2H-AlN, Ti–Si complex (TiAl–SiAl), lowest-energy configuration for each charge state by HSE06 hybrid DFT (remark: not checked against measurements) → relaxation volume for q = +1, E<sub>F</sub> at the VBM 1.2 Å³, relaxation volume for q = +1, E<sub>F</sub> at the CBM 8.2 Å³, slope of defect formation energy vs. (001) biaxial tensile strain, charge state +1, Fermi level at VBM 24 meV/%, strain sensitivity of the defect formation energy under [100] uniaxial tensile stress, signed minimum over orientations (q = +1, Fermi level at VBM) -10 meV/%, max. dE_f/dε over orientations (uniaxial stress ∥ [100], tensile ε > 0, q = +1, E<sub>F</sub> = E<sub>VBM</sub>) 24 meV/%